First-principles data

When Mg at the Σ9 (221)[1-10] symmetric tilt grain boundary in fcc Rh (substituting for Rh, 1.15 solute atoms per nm²) is calculated with DFT (r2SCAN), the closest Mg-Rh approach is 2.69 Å, the magnesium solute charge by Bader partitioning is 1.62 e and the solute-induced expansion normal to the boundary (relative to the clean boundary) is 0.01 Å. We ran DFT (r2SCAN) on C hopping between interstitial positions in hexagonal NbN (niobium(III) nitride) (#187) (at rest C takes a site of N and pushes that atom out, at the highest saddle for diffusion in three dimensions, C next to 3 Nb and 4 N) (remark: rough, from a coarse k-mesh) and found that its trace of the relaxation volume tensor is 11.3 Å3. We ran r2SCAN+rVV10 on rev-vdW-DF2 geometries on an ordered monolayer of the alcohol C12H26O (R-OH → RO* + ½ H2, R = dodecyl) on bare (111)-oriented iridium surface (3.93 molecules per nm², 1 per cell) (remark: not checked against measurements; a thicker slab probably binds a little more strongly) and found that its grafting energy per molecule from the vapour onto the ungrafted surface (favourable when negative) is -1.11 eV. When polar orthorhombic (Pca21) HfO2 with Si on 3.12% of the cation sites and Sn on 3.12% of the cation sites (stress-free, one quasi-random Hf30SiSnO64 cell, uniform polarization reversal with oxygen crossing the cation planes, through Pbcm) is calculated with DFT-PBEsol (remark: the same calculation in r2SCAN+rVV10 missed its lab check; real films switch at far lower fields), the forward-switching intrinsic E_c, from the steepest gradient of the energy–polarization path is 20.4 MV/cm and the ideal coercive field from the steepest point of the switching energy profile, backward is 20.1 MV/cm. We ran hybrid DFT (HSE06) on V_O near the SiO2/Al0.25Ga0.75N interface on the polar faces of Al0.25Ga0.75N (2.7 Å into the amorphous SiO2 from interface 2, the N face, (000-1), of Al0.25Ga0.75N against SiO2, at a site bonded to 2 Si) (remark: one site in one model; one charge is only metastable; includes a wider rearrangement of the stack; not converged with the cell's size; this method missed its lab check) and found that its thermodynamic charge-state transition energy (+2/+1) from the valence band top of Al0.25Ga0.75N is 4.35 eV, its depth of the (+2/+1) level below the Al0.25Ga0.75N conduction band minimum is -0.63 eV, its (+2/+1) charge transition level above the a-SiO2 VBM is 5.20 eV and its separation between the amorphous SiO2 conduction-band edge and the +2/+1 trap level, E_C − E_t is 2.27 eV. When an O atom (bonded to 1 Ga and 3 Zn at 1.90 to 2.05 Å) in a-In–Ga–Zn–O with cation ratio In:Ga:Zn = 2:1:2 (defect-free, quenched sample 5) is calculated with DFT (r2SCAN) (remark: such values missed their lab check; a learned potential made the glass), the nuclear quadrupole coupling constant C_Q of ¹⁷O is 3.04 MHz and the EFG tensor asymmetry is 0.82. We ran DD-RSH-CAM on Nb on Al's site in Al8SbAs7 (F-43m) (an ordered alloy, on the 16e site with 4 As neighbours at a mean 2.48 Å) (remark: less sure for a partly filled d or f shell) and found that its donor level (+/0) above E_v is 0.35 eV and its donor level (+/0) below E_c is 1.43 eV. We ran PBEsol on HSE06 geometries on an O vacancy with added F (charge +1; 0.5 Å into the amorphous HfO2 from the interface; nearest its centre are F at 0.0 Å, Si at 1.7 Å and O at 2.5 Å) in a stack of Si(001) with an overlayer of HfO2 (remark: atoms' shifts narrowly missed their lab check; one small model of the interface) and found that its defect-induced Si 2p BE shift in the initial-state approximation (one atom, 3.3 Å from the defect center) is 0.09 eV, its defect-induced O 1s BE shift in the initial-state approximation (one atom, 3.3 Å from the defect center) is 0.20 eV, its defect-induced Si 2p BE shift in the initial-state approximation (one atom, 3.4 Å from the defect center) is 0.12 eV, its defect-induced O 1s BE shift in the initial-state approximation (one atom, 3.4 Å from the defect center) is 0.20 eV, its defect-induced Si 2p BE shift in the initial-state approximation (one atom, 3.6 Å from the defect center) is 0.39 eV and its defect-induced Si 2p BE shift in the initial-state approximation (one atom, 3.8 Å from the defect center) is 0.21 eV. When a free-standing [100] nanowire (d = 0.82 nm) of orthorhombic HfSi2 (hafnium disilicide) (#63) (12 atoms per repeat, as Hf4Si8, 300 K, current along the wire) is calculated with DFT (r2SCAN) (remark: not checked against measurements; partly reconstructed from the ideal cut), the ballistic conductance is 2.90 G₀, the ballistic conductance per unit cross-sectional area is 0.424 ×10¹⁵ S/m², the specific ballistic conductance (G/A) divided by its bulk value is 1.16 and the σ/σ_bulk (same constant τ) is 0.515. We ran r2SCAN on r2SCAN+rVV10 geometries on an N atom (bonded to 2 C, and to Si of the surface) of intact adsorbed pyridine on clean 4H-SiC (11-20) (coverage 0.93 per nm²) and found that its ground-state Bader charge of N is -1.43 e, its Bader charge on core-ionised N, counting the hole's positive charge is -1.28 e and its number of electrons gained by the adsorbate on core-hole formation from Bader analysis, which overestimates the charge transfer is 0.47. When an In atom (bonded to 5 O; to 6 O without the defect; 2.41 Å from the defect) at an O vacancy (charge +2; the missing O was bonded to 4 In; nearest metals In at 2.3 Å, In at 2.4 Å, In at 2.5 Å, In at 2.8 Å and Zn at 3.4 Å) in amorphous In-Zn oxide (In:Zn = 2:1) is calculated with HSE06 on r2SCAN geometries (remark: such values missed their lab check, which had only other elements; a learned potential made the glass; the sign means little, as η is near 1), the nuclear quadrupole interaction constant C_Q(¹¹⁵In) is 192 MHz. We ran DFT (r2SCAN) on an In atom (with a share of the trapped electrons; neighbours O at 2.15, 2.23, 2.24, 2.26 and 2.61 Å; nearest metal In at 3.12 Å; 4.34 Å from the defect) at interstitial H (charge -1; as a hydroxyl; nearest metals Ga at 2.5 Å, In at 2.6 Å, Zn at 2.6 Å, Zn at 3.0 Å and In at 3.1 Å) in a-In–Ga–Zn–O with cation ratio In:Ga:Zn = 3:2:1 (remark: such values missed their lab check, which had only other elements; a learned potential made the glass; it may ionize in a larger cell; metals trap two of the electrons, and in HSE06 such forms are almost never as stable as charge +1; includes a lasting rearrangement of the glass) and found that its nuclear quadrupole interaction constant C_Q(¹¹⁵In) is 231 MHz and its EFG tensor asymmetry is 0.63.